Simulation summary

According to PBE0-D3(BJ)//ωB97X-D3(BJ), the oxidative addition reaction RhCl(CO) + CH<sub>4</sub> → RhH(CH<sub>3</sub>)Cl(CO) in the gas phase (remark: the same calculation in ωB97M-V missed its lab check on transition metals' reaction enthalpies) has a reaction enthalpy at 298 K of -51.9 kJ/mol.